First-principles data

w-GaN:Gd with Gd at 33.3% of cation sites, Ga32Gd16N48 SQS (one configuration), (0001) film strained biaxially by -3%, homogeneous +P to -P or reverse switching through the layered hexagonal structure / r²SCAN+rVV10 / half the switched polarization along c 122.5 μC cm⁻² / average anion displacement during polarization switching, measured against the cations 1.386 angstrom / mean effective charge of an anion over its switching displacement -2.88 e
w-ZnO with 4.17% Y and 2.08% compensating vacancies on the cation sublattice, no applied stress, one quasirandom Zn45Y2O48 supercell, single-domain homogeneous reversal by way of the h-BN-type structure / LDA (remark: includes an atom's hop to another site) / half the switched polarization along c 88.1 μC cm⁻²